Computed values

wurtzite GaN, Fe-on-Ga substitution (Fe_Ga), charge 0, spin 5/2, about C3v symmetry, nucleus: Ga with 4 N at 1.95 to 1.96 Å, 5.19 Å from the atom with the most spin by r²SCAN on HSE06 geometries → nuclear quadrupole coupling constant (NQCC) of gallium-69 2.61 MHz, N↑ − N↓ in the atom's Voronoi cell 0.000 electrons
monoclinic InGaZnO4 (P2/m, monoclinic), F–H complex (F_i–H_i), Ga and Zn ordered in rows, charge +1, spin 1/2, about C1 symmetry, nucleus: Ga with 5 O at 1.88 to 2.07 Å, 1.91 Å from the atom with the most spin by DD-PBE0 on HSE06 geometries (remark: a lower, rearranged state exists) → nuclear quadrupole coupling constant (NQCC) of gallium-69 13.3 MHz, N↑ − N↓ in the atom's Voronoi cell -0.012 electrons
monoclinic Ga2O3, As-on-O substitution (As_O), charge 0, spin 1/2, on the O site with 3 Ga at a mean 1.91 Å, about Cs symmetry, nucleus: Ga with 5 O at 1.94 to 2.17 Å and 1 As at 2.34 Å, 2.34 Å from the atom with the most spin, mean of 2 alike by r²SCAN on HSE06 geometries (remark: this charge is never the stable one) → nuclear quadrupole coupling constant (NQCC) of gallium-69 -31.2 MHz, N↑ − N↓ in the atom's Voronoi cell 0.024 electrons
quartz (SiO2) (P3_221, trigonal), Ga-on-Si substitution (Ga_Si), charge +1, spin 1, about C1 symmetry, nucleus: Ga with 4 O at 1.74 to 1.93 Å, part of the defect, 1.89 Å from the atom with the most spin by PBEsol on HSE06 geometries (remark: HSE06, which gave the structure, may spread the hole too far) → nuclear quadrupole coupling constant (NQCC) of gallium-69 -44.7 MHz, N↑ − N↓ in the atom's Voronoi cell -0.009 electrons